- Fe53P (space group R32): r2SCAN formation enthalpy 0.12 eV/atom